RPA@r²SCAN gives K2AgSbO4 [I-4] a formation energy of -1.39 eV per atom. DFT-HSE06 gives BaCaOTe [P63mc] a formation energy of -2.19 eV per atom.